First-principles data

In3BiSe6 (P21/m, no. 11), Pb_Bi, site fraction 1/4; rVV10; substitution energy: 0.42 eV
UPS (P4/nmm, no. 129), V_S[0], cell size N_atoms = 24; r2SCAN; DOS within ~0.4 eV of E_F: 0.881 states/eV per atom; spin polarisation of the electronic states near the Fermi level: 64.05 %; net spin magnetization integrated over the cell: 19.82 μ_B; largest local magnetic moment (spin contribution): 2.384 μ_B
NiY2N2 (I4/mmm, no. 139); PBEsol; wavenumber of the lowest-lying optical phonon at the Brillouin zone centre (negative if imaginary): 155.4 cm-1
Pt3Pd5Si (Imm2, no. 44); PBEsol; DOS within ~0.4 eV of E_F: 0.978 states/eV per atom
helvine (Mn4Be3Si3O12S); r2SCAN (remark: not the ground state); arithmetic mean of the Voigt and Reuss shear moduli: 46.96 GPa; Hill-averaged Young's modulus: 125.3 GPa; C11: 175.9 GPa; C12: 100.5 GPa; C44: 54.36 GPa; largest local magnetic moment (spin contribution): 4.270 μ_B
Ni3Cr (P4/mmm, no. 123), Co_Ni (next to 12 Ni), site fraction 1/27; v2-sregTM (remark: doubtful); net spin magnetization integrated over the cell: 12.56 μ_B
Mg2SeTe (I-42d), (110) surface, 17.5 Å film; r2SCAN; valence band maximum below the vacuum level: 6.18 eV
Hf5Te4 (I4/m, no. 87), I_Te, site fraction 1/12; r²SCAN+D3(BJ)-ATM; substitution energy: 0.91 eV
layered lithium niobite, Fe_Nb, site fraction 1/8; PBEsol; computed HOMO-LUMO gap: 0.000 eV
Rh7Mg4As6 (Im-3m, no. 229); LAK; DOS within ~0.4 eV of E_F: 0.320 states/eV per atom
NbZrCN (Pmm2, no. 25), Se_N (next to 4 Nb and 2 Zr), site fraction 1/8; HSE06; substitution energy: 2.85 eV
Pd5ScTe (P4/mmm, no. 123), V_Sc[0], 28-atom supercell, elemental reference states; OFR2; formation enthalpy: 4.19 eV
FeTi3N (Cmcm, no. 63), (110) face, 11.4 Å thick layer; LDA; computed bandgap: 0.00 eV
Mn3B4 (Immm, no. 71), (100) face, 7.3 Å thick layer; PBEsol; DOS within ~0.2 eV of E_F: 0.660 states/eV per atom; spin polarisation of the electronic states near the Fermi level: -4.21 %; largest local magnetic moment (spin contribution): 2.917 μ_B
Al9TaTi2 (C2/m, no. 12); PBEsol; wavenumber of the lowest-lying optical phonon at the Brillouin zone centre (negative if imaginary): 129.3 cm-1
Mo3Ta4 (P6/mmm, no. 191); r²SCAN+SOC; DOS within ~0.4 eV of E_F: 0.791 states/eV per atom